Crystal, Symmetry, Case, Functional, Remark, Result
monoclinic Ca2PbBr6, C2/m, -1.2% biaxial strain parallel to (001), RS-DDH+SOC, -, computed smallest valence-to-conduction band gap at the same k-point 4.659 eV
rhombohedral YAsO3, R3m, keeping the InAsO3 lattice, RS-DDH, -, computed smallest valence-to-conduction band gap at the same k-point 6.890 eV
cubic ordered LiCl0.75Br0.25, Pm-3m, -1.2% biaxial strain parallel to (001), WC, -, min. optical phonon freq. at Γ (imag. as negative) 90.50 cm⁻¹
rhombohedral Mg3Al2Se6, R3, -, r2SCAN, -, cell volume per atom 26.5 A^3/atom
monoclinic Ga2Al4N3As3, Cm, uniaxially strained by +0.8% along [100], HISS, doubtful, computed smallest valence-to-conduction band gap at the same k-point 0.722 eV
monoclinic Zr2TaCN, C2, -, MACE-MPA-0 (machine-learned potential), -, K0 205 GPa
tetragonal NiAu3, P4/mmm, -, HSE06, -, formation enthalpy 0.09 eV atom⁻¹
tetragonal MgSc2Pd3, P4/mmm, uniaxially strained by +2.4% along [110], PET-OMat-S (machine-learned potential), without LO-TO splitting, highest phonon wavenumber at q = 0 (without LO–TO splitting) 272 cm⁻¹
orthorhombic WGe5C6, C222, at a pressure of 6 GPa, PBEsol, -, min. optical phonon freq. at Γ (imag. as negative) 133.1 cm⁻¹
trigonal Na6OS2, P-3m1, -, r2SCAN, -, electron band mass 0.30 m₀
Zn3HgSSeTe2, Cm, -, PET-OMAD-S (machine-learned potential), -, Hill shear modulus 21.46 GPa; Hill Young's modulus EH 56.85 GPa; highest Gamma-point phonon wavenumber of the calculated cell 290.0 cm⁻¹; mixing energy relative to Hg4SSeTe2 and Zn4SSeTe2 in the I-42m structure 5.465 meV per atom; Hill-averaged Poisson ratio 0.324; polycrystalline longitudinal sound velocity 3.659 km/s
monoclinic K2SnHfSe4, P2/m, -, r2SCAN, without LO-TO splitting, highest phonon wavenumber at q = 0 (without LO–TO splitting) 184 cm⁻¹